Simulation summary

Within r2SCAN+D3(BJ), monoclinic In4Pb3GeTe4 (Pm, monoclinic) is found to have a density of 6.358 g/cm³, a mean distance to the nearest neighbour of 2.797 Å, a lattice constant a of 7.763 Å, a lattice constant b of 4.454 Å, a lattice constant c of 12.84 Å and a β of the conventional cell of 101.7 °.
MgAl2Se3S (Cm) was studied in HSE06 hybrid DFT, where its bulk modulus equals 41 GPa.
Within DFT (PBEsol), the (100) orthorhombic PbSbO2I surface (Cmcm, orthorhombic) (thickness t = 11.5 Å) is found to have an ionization potential of 6.0 eV.
the (100) tetragonal RuRh2Pt surface (I-4m2, tetragonal) (thickness t = 7.6 Å) was studied in r2SCAN meta-GGA, where its mean distance to the nearest neighbour equals 2.613 Å, its distance between the film's outermost nuclei equals 5.675 Å and its shortest distance between two atoms equals 2.579 Å.